{"formula": "In2La2O8Rb3Tl", "sg": "C2/m", "xc": "HSE06", "formation energy [eV per atom]": -2.0}
{"formula": "Sn4PtS3Se7", "sg": "Cm", "case": "sheet, 1 layer", "xc": "rev-vdW-DF2", "remark": "doubtful: it includes the strain energy of another functional's geometry", "formation energy [eV per atom]": -0.3}
{"formula": "Mo5W4Zr", "sg": "P4/mmm", "xc": "vdW-DF3-opt2", "remark": "doubtful: it includes the strain energy of another functional's geometry", "formation energy [eV per atom]": 0.0}
{"formula": "Cd3S2Se", "sg": "Fdd2", "xc": "PBEsol+D3(BJ)", "remark": "doubtful: it includes the strain energy of another functional's geometry", "formation energy [eV per atom]": -0.6}
{"formula": "Ca2I6Mn", "sg": "R-3", "case": "2D sheet, number of layers: 1", "xc": "r2SCAN+rVV10", "formation energy [eV per atom]": -1.7}
{"formula": "Ag2Cu2Ir2Ni", "sg": "Cm", "xc": "HSE06", "formation energy [eV per atom]": 0.4}
{"formula": "AsBiCeLi3", "sg": "C2/m", "xc": "PET-OMat-S (machine-learned potential)", "formation energy [eV per atom]": -0.8}
{"formula": "Cs2PdTe2", "sg": "Pbam", "xc": "GGA-PBEsol", "formation energy [eV per atom]": -0.8}
{"formula": "MgCd2Hg2Se5", "sg": "I-4m2", "xc": "MACE-MPA-0 (machine-learned potential)", "formation energy [eV per atom]": -0.6}
{"formula": "Au5Co2Fe2Ni3", "sg": "Cm", "xc": "MACE-MPA-0 (machine-learned potential)", "formation energy [eV per atom]": 0.1}
{"formula": "CuGeTi", "sg": "P63mc", "xc": "OFR2", "remark": "doubtful: it includes the strain energy of another functional's geometry", "formation energy [eV per atom]": -0.4}
{"formula": "InNbTa", "sg": "I4mm", "xc": "r2SCAN+rVV10+SOC", "remark": "doubtful: it includes the strain energy of another functional's geometry", "formation energy [eV per atom]": 0.0}
{"formula": "CuPt7Zn", "sg": "P312", "xc": "MS2", "remark": "doubtful: it includes the strain energy of another functional's geometry", "formation energy [eV per atom]": -0.2}
{"formula": "PtRh4Ta5", "sg": "P4/mmm", "xc": "r²SCAN", "formation energy [eV per atom]": -0.5}
{"formula": "ordered Sn0.5Si0.4Ge0.1", "sg": "Cm", "xc": "optB88-vdW", "remark": "doubtful: it includes the strain energy of another functional's geometry", "formation energy [eV per atom]": 0.1}
{"formula": "Cs2Rb2K4PdPt3Te8", "sg": "P1", "xc": "r²SCAN", "formation energy [eV per atom]": -1.0}